DFT results

crystal & space group & case & method & remark & specific surface energy [J/m²] & lab value \\
\hline
ordered Si0.5Ge0.5O2(010) slab & Cmmm & 15.5 Å slab & DFT (PBE) & - & 0.94 & - \\
L10 GaTi(110) slab & P4/mmm & 21.6 Å slab & PET-OMat-S (machine-learned potential) & - & 1.38 & - \\
Be2CoMn(110) slab & Fm-3m & 7.4 Å slab & DFT (PBEsol) & - & 2.87 & - \\
BaSi(001) slab & Cmcm & 10.2 Å slab & PET-OMat-S (machine-learned potential) & - & 0.48 & - \\
α-quartz O2Si(0001) slab & P3_221 & 9.1 Å slab & DFT (PBEsol) & - & 2.38 & O2Si (quartz, P3121): mean surface energy 0.78 J/m² (powder) \\
AsCd2Cl(11-20) slab & P3m1 & 4.4 Å slab & revPBE+D3(BJ) & doubtful: it includes the strain energy of another functional's geometry & 0.40 & - \\
ordered Ta0.5Nb0.5N(010) slab & Imm2 & 8.6 Å slab & DFT (r2SCAN) & doubtful: it includes the strain energy of another functional's geometry & 3.42 & - \\
AsBGaSb(11-20) slab & R3m & 7.7 Å slab & DFT (PBEsol) & - & 0.80 & - \\
dhcp Al(0001) slab & - & 7.1 Å slab & PET-OMAD-S (machine-learned potential) & - & 0.97 & Al (Fm-3m): mean surface energy 0.98 J/m² (crystal-vapor) \\
alpha-quartz GeO2 & P3121 & (0001) surface, 5.6 Å film & DFT (r2SCAN) & doubtful: it includes the strain energy of another functional's geometry & 2.04 & - \\
As2MgSn(11-20) slab & R3m & 8.6 Å slab & DFT (PBEsol) & - & 0.53 & - \\
CPTiW(11-20) slab & R3m & 4.7 Å slab & DFT (PBEsol) & - & 2.26 & - \\
ordered Cd0.5Zn0.5S(11-20) slab & R3m & 3.9 Å slab & MACE-MPA-0 (machine-learned potential) & - & 0.25 & - \\
NiAs-type PtSn & P63/mmc & (10-10) surface, 7.1 Å film & PET-OMat-S (machine-learned potential) & - & 0.78 & - \\
LuNaS2(11-20) slab & R-3m & 5.8 Å slab & DFT (PBE) & doubtful: it includes the strain energy of another functional's geometry & 1.01 & - \\
Rh(111) slab & - & 4.4 Å slab & PW91 & - & 1.97 & - \\
B2 BeNi(110) slab & - & 7.3 Å slab & DFT (PBEsol) & - & 2.63 & - \\
Na3As-type Na3Sb(0001) slab & - & 19.1 Å slab & DFT (LDA) & doubtful: it includes the strain energy of another functional's geometry & 0.32 & - \\
C3Nb2Ta(001) slab & Immm & 14.3 Å slab & PET-MAD-S 1.6 (machine-learned potential) & - & 3.28 & - \\
ordered W0.5Mo0.5(010) slab & Cmmm & 11.1 Å slab & DFT (PBEsol) & - & 3.32 & - \\
HfN2W(11-20) slab & P-6m2 & 7.4 Å slab & DFT (PBEsol) & doubtful: it includes the strain energy of another functional's geometry & 2.20 & - \\
ordered Cd0.25Zn0.75O(010) slab & Cm & 5.0 Å slab & MACE-MPA-0 (machine-learned potential) & - & 0.81 & - \\
C4Si3Ta(11-20) slab & P3m1 & 7.8 Å slab & DFT (PBE) & doubtful: it includes the strain energy of another functional's geometry & 2.16 & - \\
TaInS2 & P-6m2 & (11-20) surface, 6.6 Å film & DFT (PBE) & doubtful: it includes the strain energy of another functional's geometry & 1.07 & - \\
GaAl2PAs2 & I-4m2 & (100) surface, 8.0 Å film & DFT (PBE) & - & 0.70 & - \\
InN2Y(001) slab & I4_1/amd & 9.3 Å slab & WC & doubtful: it includes the strain energy of another functional's geometry & 1.14 & - \\
ThSi2-type BaGe2(110) slab & - & 8.4 Å slab & PET-OMat-S (machine-learned potential) & - & 0.45 & - \\
AuZr2(100) slab & I4/mmm & 8.3 Å slab & DFT (PBE) & - & 1.75 & - \\
Cu2HfSc(110) slab & P4/mmm & 11.3 Å slab & PET-OMat-S (machine-learned potential) & - & 1.38 & - \\
CSn(11-20) slab & P3m1 & 7.2 Å slab & DFT (r2SCAN) & - & 0.91 & - \\
orthorhombic perovskite O3RuSr(001) slab & - & 5.5 Å slab & DFT (r2SCAN) & doubtful: it includes the strain energy of another functional's geometry & 1.24 & - \\
AuCu2Ni6Sn3(10-10) slab & P-3m1 & 7.3 Å slab & r²SCAN+rVV10 & doubtful: it includes the strain energy of another functional's geometry & 1.64 & - \\